According to r2SCAN+rVV10, As₂LaY₂ (P4/mbm) has a magnetization M of 0.00 μ_B/atom. According to DFT-r2SCAN, B₆EuO₁₂Ra₂ (R3̄) has a magnetization M of 0.33 μ_B/atom.